First-principles data

crystal  case  functional  remark  result
Si–Si bond rupture in aqueous medium with HF2⁻ as the etching species (silicon represented by the cluster SiF3–SiH2F)  3 further explicit waters, etchant at 1 mol/L, associative path  ωB97M-V/SMD//B3LYP-D4  this method missed its lab check  electronic energy of the third intermediate relative to the separated reactants (adduct) -105.1 kJ/mol; electronic energy of the fourth transition state relative to the separated reactants (Si-Si breaks and H transfer) -44.0 kJ/mol; electronic energy of the product complex relative to the separated reactants -254.9 kJ/mol
O-O-bond-conserving cleavage of the Si-N bond of SiF3-N(SiH3)2 by H2O2 in water (cluster model of silicon nitride)  3 further explicit waters, etchant at 1 mol/L, associative path  ωB97M-V/SMD//B3LYP-D4  this method missed its lab check  electronic energy of the third intermediate relative to the separated reactants (adduct) -52.3 kJ/mol; electronic energy of the fourth transition state relative to the separated reactants (Si-O forms) -39.9 kJ/mol; electronic energy of the fourth intermediate relative to the separated reactants (adduct) -49.1 kJ/mol; electronic energy of the fifth transition state relative to the separated reactants (3 H transfers) -37.8 kJ/mol; electronic energy of the fifth intermediate relative to the separated reactants (adduct) -62.7 kJ/mol; electronic energy of the sixth transition state relative to the separated reactants (Si-N breaks and H transfer) -33.3 kJ/mol
NH3-assisted hydrolysis of the Si–N bond in the silicon nitride cluster model Si(NHSiH3)F2-NHSiH3 in aqueous solution  3 further explicit waters, etchant at 1 mol/L, associative path  ωB97M-V/SMD//B3LYP-D4  this method missed its lab check  electronic energy of the third intermediate relative to the separated reactants (adduct) -63.3 kJ/mol; electronic energy of the fourth transition state relative to the separated reactants (Si-N breaks) -58.9 kJ/mol; electronic energy of the product complex relative to the separated reactants -116.0 kJ/mol
Hf–O bond cleavage in Hf(OH)3-OHf(OH)3 (a cluster model of HfO2) by H3PO4 in aqueous solution  2 further explicit waters, etchant at 1 mol/L, a path on which the metal first binds the new group  ωB97M-V/SMD//B3LYP-D4  this method missed its lab check; includes the metal's uptake of water; the metal may hold too few waters; forms with a further bridge, which can be much lower, were left out  electronic energy of the third intermediate relative to the separated reactants (with the bond whole and a new group other than water on the metal) -210.3 kJ/mol; electronic energy of the fourth transition state relative to the separated reactants (Hf-O forms) -208.7 kJ/mol; electronic energy of the fourth intermediate relative to the separated reactants (with the bond whole and a new group other than water on the metal) -234.0 kJ/mol; electronic energy of the fifth transition state relative to the separated reactants (Hf-O breaks) -178.7 kJ/mol; electronic energy of the product complex relative to the separated reactants -180.7 kJ/mol